Simulation summary

Within HSE06, tetragonal GeMg₄SeTe₄ (space group I4/mmm) (external pressure of 4 GPa) is found to have a calculated band gap Eg of 1.09 eV.
Within PBEsol, orthorhombic Pb₂CaSrO₆ (space group Pmc2₁) is found to have a calculated minimum direct energy gap of 0.958 eV.
Within r2SCAN+SOC, monoclinic Sc₄AsSbBi₂ (space group P2/m) is found to have a density of electronic states g(E) within roughly 0.2 eV on either side of the Fermi level of 0.184 states/eV per atom.
orthorhombic Ta₄Ti₂ZrHfGe₄ (space group Amm2) (external pressure of 4 GPa) was studied in r2SCAN, where its maximum distance from Ge to its first-shell neighbors equals 2.775 Å and its relative change in volume ΔV/V0 equals -2.367 %.
Within LDA, Cs2Ag2TiS4 (space group C222) is found to have an effective mass of electrons of 0.62 m₀.
TiS (space group P63/mmc) was studied in r2SCAN+rVV10 (remark: doubtful: the average over energy may be far from the value at the Fermi level itself, and can even change the other way), where its density of electronic states g(E) within roughly 0.2 eV on either side of the Fermi level equals 0.595 states/eV per atom.
Within PBEsol, rhombohedral Ti₂GeN (space group R3̄m) is found to have an atomic volume of 12.7 Å3/atom.
monoclinic Mn₇TiGe₄ (space group C2/m) was studied in LDA, where its magnetic moment per atom equals 0.78 μB/atom.
Within mBEEF, tetragonal TiSiO₄ (space group I4₁/a) is found to have an atomic volume of 8.9 Å3/atom.
tetragonal Ni₂SrSi₂ (space group I4/mmm) was studied in HSE06, where its ΔHf equals -0.52 eV per atom.
tetragonal Au₃Nb₂Ta (space group P4/mmm) was studied in r2SCAN, where its (ρλ)_c equals 15.15 10⁻¹⁶ Ω m².
orthorhombic MnNbTa (space group Imma) was studied in vdW-DF-cx, where its atomic volume equals 15.7 Å3/atom.
Within r2SCAN+D4, PoAlGaS4 (space group I-4) is found to have a lowest q = 0 optical phonon frequency ν_opt (minus sign if imaginary) of 99.43 cm⁻¹, a ⟨ε∞⟩ of 6.441, a n∞ (orientational average) of 2.538 and a double refraction (ne − no) of -0.404.
Within HSE06, Cu2InO4 (space group I41/a) is found to have a density of electronic states g(E) within roughly 0.4 eV on either side of the Fermi level of 0.156 states/eV per atom, a spin polarization near the Fermi level of 100 % and a highest spin moment of any atom of 0.467 μB.
ZnTeO4 (space group P2/c) was studied in HSE06, where its unit-cell edge length a equals 4.721 Å, its unit-cell edge length b equals 5.676 Å, its c-axis length equals 5.037 Å, its mass per unit volume equals 6.344 g/cm^3, its nearest-neighbor distance averaged over all atoms equals 1.907 Å and its lattice parameter β (conventional cell) equals 94.67 °.
Within PBEsol, Zr3Au6Fe2Co (space group C2/m) (on the lattice of Zr3Ir6Fe2Co) is found to have a lowest q = 0 optical phonon frequency ν_opt (minus sign if imaginary) of 61.10 cm⁻¹.
half-Heusler HfPtGe (space group F-43m) was studied in PBEsol (remark: without LO-TO splitting), where its highest optical phonon frequency at Γ equals 182 cm⁻¹.
hexagonal SrLiAs (space group P6₃/mmc) was studied in PBEsol, where its elastic tensor component C13 equals 23.03 GPa, its elastic tensor component C33 equals 64.45 GPa, its elastic tensor component C44 equals 37.25 GPa, its median optical excitation energy equals 3.184 eV, its ν (Hill average) equals 0.174 and its speed of sound (longitudinal, polycrystalline) equals 4.723 km s⁻¹.
Within HSE06, K2HgSnSSe3 (space group Cm) is found to have a calculated minimum direct energy gap of 1.685 eV.
Within PET-OMat-S+D3(BJ) (machine-learned potential), K2Li2MgZnTe4 (space group Cm) is found to have a ΔHf of -0.92 eV per atom.
tetragonal GaInAsP (space group P4̄m2) (uniaxial strain ε = +0.75% along [001]) was studied in HSE06, where its atomic volume equals 24.3 Å3/atom.
Within rVV10, trigonal PtTiZrS₆ (space group P3m1) is found to have a lowest q = 0 optical phonon frequency ν_opt (minus sign if imaginary) of -40.06 cm⁻¹.
Within r2SCAN, orthorhombic WTaGe₂Si₂ (space group Cmmm) is found to have a unit-cell edge length a of 4.671 Å, a unit-cell edge length b of 8.124 Å, a c-axis length of 4.658 Å, a mass per unit volume of 10.64 g/cm^3 and a nearest-neighbor distance averaged over all atoms of 2.667 Å.
orthorhombic SnIrFeMn (space group Pmmm) was studied in r2SCAN, where its density of electronic states g(E) within roughly 0.2 eV on either side of the Fermi level equals 0.472 states/eV per atom, its average band velocity magnitude at EF equals 4.304 10⁵ m/s, its spin polarization near the Fermi level equals -40.82 %, its G_VRH equals 70.11 GPa, its VRH-averaged elastic modulus E equals 184.0 GPa and its highest spin moment of any atom equals 3.721 μB.
orthorhombic AlGa₃NP₃ (space group Pmm2) was studied in PBEsol, where its calculated band gap Eg equals 0.70 eV.
Within r2SCAN, rhombohedral AlIn₃As₃N (space group R3m) is found to have an atomic volume of 23.5 Å3/atom.
cubic PbHgCs₂Cl₆ (space group Fm3̄m) was studied in HSE06, where its atomic volume equals 33.5 Å3/atom.
Within PET-OMat-S (machine-learned potential), rhombohedral HgCd₆S₆Se (space group R3m) is found to have a G_VRH of 17.22 GPa, a VRH-averaged elastic modulus E of 46.44 GPa, an elastic tensor component C11 of 79.31 GPa, an elastic tensor component C12 of 39.17 GPa, an elastic tensor component C13 of 34.50 GPa and an elastic tensor component C33 of 85.17 GPa.
Within HSE06, cubic FeYSr₂O₆ (space group Fm3̄m) (remark: not the ground state; doubtful: two programs disagree under PBEsol) is found to have a calculated band gap Eg of 2.29 eV.
Within LDA, MgCN2 (space group R-3m) (-1% biaxial strain in the (0001) plane) is found to have a calculated minimum direct energy gap of 4.593 eV.
monoclinic Sn₃ZrS₆Se₂ (space group C2/m) was studied in r2SCAN, where its atomic volume equals 24.7 Å3/atom.
rhombohedral In₂NAs (space group R3m) was studied in vdW-DF3-opt1, where its density of electronic states g(E) within roughly 0.2 eV on either side of the Fermi level equals 0.189 states/eV per atom and its average band velocity magnitude at EF equals 4.054 10⁵ m/s.